Calculated properties

AlN (aluminium nitride) (space group P63mc), N primary knock-on atom (PKA), wurtzite, PKA bonded to 4 Al, 192-atom supercell at 0 K, recoil direction [0.19 0.81 -1 0.17], 14° from the direction to a bonded neighbor, impact parameter 0.4 Å with the Al atom 1.8 Å ahead, single trajectory at a PKA energy of 61.6 eV
functional: r2SCAN molecular dynamics
PKA kinetic energy at t = 26.04 fs: 3.45 eV
PKA kinetic energy at t = 38.42 fs: 1.73 eV
PKA kinetic energy at t = 58.45 fs: 0.74 eV
PKA kinetic energy at t = 88.06 fs: 0.79 eV
PKA kinetic energy at t = 130.55 fs: 0.51 eV
PKA kinetic energy at t = 195.73 fs: 0.55 eV

SiC (space group P63mc), recoiling Si atom, 4H polytype, on one of the polytype's inequivalent sites, bonded to 4 C, 192-atom cell at 0 K, kicked along [1 -0.01 -0.99 -0.23], 4° from pointing at a bonded neighbour, on a line that passes 0.1 Å from the C atom 1.9 Å ahead, one trajectory after a recoil of 20.6 eV
functional: r2SCAN molecular dynamics
PKA kinetic energy at t = 37.42 fs: 0.49 eV
PKA kinetic energy at t = 54.77 fs: 1.05 eV
PKA kinetic energy at t = 84.02 fs: 0.19 eV
PKA kinetic energy at t = 123 fs: 0.23 eV
PKA kinetic energy at t = 184.74 fs: 0.06 eV
PKA kinetic energy at t = 275.71 fs: 0.04 eV

Al2O3 (aluminum(III) oxide), Al primary knock-on atom (PKA), corundum structure, PKA coordinated by 6 O, 190-atom supercell at 0 K, recoil direction about 3° off one of its bonds, toward that neighbor, 3° from the direction to a bonded neighbor, 115° from the c axis, impact parameter 0.1 Å with the O atom 1.9 Å ahead, single trajectory, PKA energy 39.1 eV
functional: r2SCAN molecular dynamics
PKA kinetic energy at t = 3.37 fs: 32.14 eV
PKA kinetic energy at t = 4.73 fs: 21.75 eV
PKA kinetic energy at t = 7.75 fs: 2.92 eV
PKA kinetic energy at t = 11 fs: 0.46 eV
PKA kinetic energy at t = 15.86 fs: 0.00 eV
PKA kinetic energy at t = 24.1 fs: 0.47 eV

Si3N4 (trisilicon tetranitride), N primary knock-on atom (PKA), β-Si3N4 structure, on a threefold axis, bonded to 3 Si, 182-atom cell at 0 K, kicked along [-0.73 0.22 0.51 1], 40° from pointing at a bonded neighbour, on a line that passes 0.4 Å from the Si atom 4.3 Å ahead, one trajectory after a recoil of 15.7 eV
functional: r2SCAN molecular dynamics
PKA kinetic energy at t = 2.29 fs: 13.76 eV
PKA kinetic energy at t = 3.83 fs: 10.83 eV
PKA kinetic energy at t = 5.43 fs: 8.09 eV
PKA kinetic energy at t = 8.21 fs: 6.62 eV
PKA kinetic energy at t = 11.55 fs: 4.91 eV
PKA kinetic energy at t = 18.08 fs: 1.67 eV